{"compound": "zinc-blende SiGe", "system": "Au_{Si} center, an ordered alloy, charge 0, spin 1/2, about Cs symmetry, nucleus: Ge with 3 Si at 2.35 to 2.43 Å and 1 Au at 2.47 Å, 3.9 Å from the atom with the most spin", "method": "DD-PBE0 on HSE06 geometries", "remark": "not the lowest state that a search found; the ground state is unsure; sensitive to the k-mesh", "Voronoi atomic spin population ρ [electrons]": -0.022}
{"compound": "W(110), with half a layer of O in threefold hollows (2×1)", "system": "surface W atom (bonded to 2 O and 10 W, and to N of the adsorbate; 1.1 Å below the adsorbate-free surface's top heavy atom) beside the adsorbed product of the step N2H4 → NHNH2* + H* (N2H4 dissociates at a bond to H), coverage 0.88 per nm²", "method": "PBEsol ΔSCF on r²SCAN+rVV10 geometries", "remark": "its lab check passed, but had no case like this; the product may have lower forms", "W 4f7/2 binding energy (referenced to the Fermi level, calibrated to one measured line) [eV]": 31.80, "W 4f7/2 BE shift from the substrate signal [eV]": 0.41}
{"compound": "α-cristobalite SiO2(101) with 4.9 OCH3 per nm²", "system": "surface O atom (bonded to Si, and to Si of the adsorbate; 0.8 Å below the adsorbate-free surface's top heavy atom) beside reacted SiMe3(NMe2) (split into C3H9Si (on O) and C3H9N (with CH3 from the slab, with no bond to the surface)), coverage 0.61 per nm²", "method": "r²SCAN on r²SCAN+rVV10 geometries", "remark": "other products may be lower", "ground-state Bader charge of O [e]": -1.63, "O Bader charge (core-hole state, incl. hole charge) [e]": -0.91}
{"compound": "Ir in place of one Co atom 0.1 Å below the Co/Si-terminated CoSi(100) surface", "method": "r²SCAN+rVV10 on rescaled rev-vdW-DF2 geometries", "remark": "the same calculation in rev-vdW-DF2 missed its lab check on pure metals; the slab may have a lower magnetic state; the clean slab may be magnetic", "formation energy of substitutional Ir on the Co site, referenced to solid Ir and ferromagnetic solid Co [eV]": -0.61}
{"compound": "Se-doped InGaZnO4 (R3m, 1.56% of O sites, 7.7×10²⁰ cm⁻³)", "system": "Ga and Zn in different layers, q = 0 dopant with periodic images, nearest neighbors 1 Ga and 3 Zn, r2SCAN lattice of the undoped host, site point group 3m, no SOC", "method": "TASK on r²SCAN geometries", "remark": "not checked against measurements; another form is close in energy, and other methods may prefer it", "folding-corrected conduction band slope dE/dk relative to the undoped band's, at the energy one electron per dopant would fill up to": 1.03, "spectral weight of the unfolded conduction band at the level corresponding to one electron per dopant [%]": 97, "relative Se weight in conduction-band states at the one-electron-per-dopant filling level [%]": 1.1, "host CB weight on the substitution site before doping (at E_F for one electron per dopant) [%]": 0.7}
{"compound": "borophosphosilicate glass (BPSG) with 3 B and 2 P atoms per 14 Si atoms (Si28B6P4O75 cell)", "system": "reaction P=O + HCl → P(Cl)-OH of one molecule with one P=O bond, reaction at one representative 1.45 Å bond, the attacked phosphorus lying 1.45, 1.57, 1.57 and 1.58 Å from its four bonded O atoms, the double-bonded oxygen joined to 1 P", "method": "PBE0-D3(BJ) on r²SCAN+rVV10 geometries", "remark": "barely checked against measurements; the glass is a bond-switching model; probably about 0.2 eV too low, to judge by coupled cluster on molecules", "transition-state energy relative to the gas-phase molecule and pristine glass [eV]": 0.94, "ΔE‡ relative to the molecule's lowest minimum beside the bond [eV]": 1.49}
{"compound": "Ti3SiC2", "space_group": "P63/mmc, no. 194", "system": "interstitial Na (Na_{i}) diffusion", "method": "DFT-r2SCAN", "Q_B(Na, TS) from Bader charge analysis [e]": 0.68, "Na magnetic moment at the saddle point [μB]": 0, "saddle-point relaxation volume [Å^3]": 16.4, "nearest sodium-silicon distance at the transition state [Å]": 2.46, "nearest sodium-titanium distance at the transition state [Å]": 2.54}
{"compound": "HfO2(001) (monoclinic, hydroxylated, 7.6 bridging OH/nm²)", "system": "band of the Hf-Cl stretch of Cl bonded to Hf (one mode per cell) at the reacting site after the step O-H* + O-HfCl3* → (O)2HfCl2* + HCl (earlier: HfCl4 binds at O-H and loses Cl as HCl; one surface proton had also moved), supercell cross-section 1.1 nm²", "method": "DFT-PBEsol", "remark": "not checked against measurements; the product may have lower forms; less sure, as it couples to atoms that were held", "IR intensity per cell with the field normal to the surface [km/mol]": 14}
{"compound": "4H-SiC", "space_group": "P63mc, no. 186", "system": "Ga_{Si}–Cl_{C} pair, 4H polytype, charge -1, spin 1/2, on the hexagonal site of C and the hexagonal site of Si, about C1 symmetry, nucleus: C with 4 Si at 1.87 to 1.90 Å, 4.38 Å from the atom with the most spin", "method": "r²SCAN on HSE06 geometries", "Voronoi atomic spin population ρ [electrons]": 0.015}
{"compound": "amorphous oxide with a metal composition of In:Ga:Zn = 3:1:1", "system": "O atom (bonded to 3 In and 1 Ga; 3.96 Å from the defect) at an O vacancy holding two H (charge +2; as one H on metal and a hydroxyl; the missing O was bonded to 2 In and 1 Ga; nearest metals Ga at 1.7 Å, In at 2.3 Å, In at 2.9 Å, In at 3.3 Å and Zn at 3.4 Å)", "method": "DFT-r2SCAN", "remark": "not checked against measurements; a learned potential made the glass; includes a lasting rearrangement of the glass; without the cell's charged background, about 0.2 eV higher per unit of positive charge; with the core hole its sign may differ", "initial-state oxygen 1s core-electron binding energy minus its mean value in the film without defects [eV]": 0.65, "initial-state ΔBE(O 1s) vs. the same atom without the defect [eV]": 0.14}
{"compound": "LaCl3(10-10)", "system": "reaction La(PEt3)* + 3 Cl* → La vacancy + LaCl3(PEt3)(g) at a top La atom (originally bonded to 8 Cl), 1.96 nm² cell", "method": "rev-vdW-DF2//r²SCAN+rVV10", "remark": "not checked against measurements", "desorption energy (E_des) of the etch product [eV]": 4.47}
{"compound": "reaction Si2H6* → 2 SiH3* on Rh(111) precovered with 1.3 hfac per nm²", "system": "1.57 nm² cell, hfac: hexafluoroacetylacetonate", "method": "rev-vdW-DF2", "remark": "this method missed its lab check on clean surfaces' barriers; it may split as it lands; the path may rise further; only an estimate, as no saddle converged; further bonds break past the saddle", "activation energy from the adsorbed reactant [eV]": 0.10}